- HfH2S in R3m: r2SCAN shifted to the HSE06 gap refractive index at long wavelengths 3.55, electronic permittivity 12.6, refractive index at 589 nm 3.06, birefringence at long wavelengths 0.787, birefringence at 589 nm 0.357, onset of direct absorption at 1 per μm 1.18 eV